First-principles data

r2SCAN+rVV10 gives a 3-atom Bi cluster on θ-TaN(0001), with a full layer of NH in the places of the next N (unreacted with the surface) (remark: this method missed its lab check; the program warned about an electronic state; the slab's magnetism may be an artefact; an idealized termination) an energy of the heaped or upright form relative to the flat-lying form of 0.24 eV.

r2SCAN+rVV10 gives Zn_4/ZrN(100) (clean surface) (unreacted on the surface) (remark: this method missed its lab check; the program warned about an electronic state) an energy of the heaped or upright form relative to the flat-lying form of 0.52 eV.

r2SCAN+rVV10 predicts that Mn_3/GaAs(110) (clean surface) (unreacted on the surface) (remark: this method missed its lab check; may include a change of the surface itself; an atom lies within the surface; rests on an intact structure that is metastable against reacting with the surface) has an energy of the heaped or upright form relative to the flat-lying form of 0.22 eV.

DFT-PBEsol predicts that a 3-atom tantalum cluster supported on bare β-Si₃N₄(0001) (unreacted on the surface) (remark: the same calculation in r2SCAN+rVV10 missed its lab check; rests on an intact structure that is metastable against reacting with the surface; the surface is metastable, as it has a lower form) has an energy of the heaped or upright form relative to the flat-lying form of 4.08 eV.